Computed values

TiN(100) (clean surface), H2 adsorbed on a full inhibitor layer of methanesulfonic acid (bound by MeSO3H → CH3SO3* + ½ H2; 5.6 per nm²), surface cell area 1.78 nm²
functional: transition-state theory on optB88-vdW//r2SCAN+rVV10
remark: r2SCAN+rVV10 missed its lab check on layers' densities and losses
log10[k_des,mol (s⁻¹)] at 150 °C: 12.7
log10[k_des,mol (s⁻¹)] at 250 °C: 12.6
log10[k_des,mol (s⁻¹)] at 350 °C: 12.6
log10[k_des,mol (s⁻¹)] at 450 °C: 12.6

hydroxylated monoclinic HfO2(-111), with 2.3 terminal OH and 2.3 bridging OH per nm², bis(ethylcyclopentadienyl)ruthenium adsorbed on a full inhibitor layer of (dimethylamino)trimethylsilane (bound by SiMe3(NMe2) + H* → SiC3H9* + C2H7N; 3.1 per nm²), 1.31 nm² cell
functional: transition-state theory on r2SCAN+rVV10
remark: not checked against measurements; crowded by its periodic images; with estimated vibrations
log10[k_des,mol (s⁻¹)] at 150 °C: 11.8

pristine W(110), HfCl4 adsorbed on a full inhibitor layer of acetone (bound by acetone → C3H5O* + ½ H2; 4.7 per nm²), surface cell area 1.48 nm²
functional: transition-state theory on optB88-vdW//r2SCAN+rVV10
remark: not checked against measurements; the adsorbed precursor has a lower state, perhaps behind a barrier; with estimated vibrations
log10[k_des,mol (s⁻¹)] at 150 °C: 11.1
log10[k_des,mol (s⁻¹)] at 250 °C: 12.2
log10[k_des,mol (s⁻¹)] at 350 °C: 12.9

pristine Ru(0001), tris(tert-butoxy)(hydroxy)silane adsorbed on a full inhibitor layer of butanethiol (bound by BuSH → C4H9S* + ½ H2; 5.7 per nm²), less one molecule per cell,, surface cell area 1.57 nm²
functional: transition-state theory on r2SCAN+rVV10
remark: not checked against measurements; with estimated vibrations
log10[k_des,mol (s⁻¹)] at 150 °C: 12.3